Computed values

Compound & Space group & Case & Functional & Remark & Result & experiment \\
\hline
LiAlSn$_2$O$_6$ & R3 & - & rigid-ion Morse (force field) & without LO-TO splitting & top optical phonon 811 cm⁻¹ & - \\
Cr$_2$S$_3$ & R-3 & with the lattice vectors of Cr$_2$Se$_3$ & AM05 & - & net moment 0.00 μB per atom & - \\
AlB2-type HfB$_2$ & - & - & MACE-MPA-0 (machine-learned potential) & - & elastic constant C44 267.8 GPa; Poisson's ratio (Hill average) 0.141; longitudinal speed of sound in a polycrystal 7.019 km/s; transverse speed of sound in a polycrystal 4.537 km/s; elastic Debye temperature 688.4 K & Poisson's ratio 0.12 (AlB2 type), Debye temperature 499 K (calorimetric, low-temperature heat capacity) \\
LiBr$_2$F & P4/mmm & - & LDA & doubtful: the cell is unstable against strain in DFT & elastic constant C11 49.54 GPa; elastic constant C12 21.24 GPa; elastic constant C13 25.83 GPa; elastic constant C33 126.0 GPa; elastic constant C44 -10.78 GPa & - \\